Calculated properties

At the r²SCAN+rVV10 shifted to the HSE06 gap level, rhombohedral InScRb$_{2}$Br$_{6}$ [R-3, rhombohedral] shows an ordinary refractive index at 589 nm of 2.03 and a n$_{c}$(589 nm) of 1.98.
According to r²SCAN shifted to the HSE06 gap, Cs2Hg(NO3)2 [C2/m] has an index of refraction at 589 nm for light polarized 11° from the c-axis of 1.57, a refractive index n at 41° from [100] (λ = 589 nm) of 1.77 and a refractive index n$_{b}$ at 589 nm of 1.81.